Computed values

| Compound | Space group | Case | Theory | Remark | Relative formation energy of Cu (most stable site = 0) under extreme Ni-rich conditions, at which a native defect forms at no energy cost [eV] | Relative formation energy of Cu (most stable site = 0) under extreme Al-rich conditions, at which a native defect forms at no energy cost [eV] | Formation energy relative to the most stable Cu site, at the midpoint of the chemical potential range [eV] |
|---|---|---|---|---|---|---|---|
| Al3 Ni2 | P-3m1, no. 164 | point defect Cu_Al, Al (1a) site | r2SCAN | not checked against measurements | 0.89 | 2.39 | 1.57 |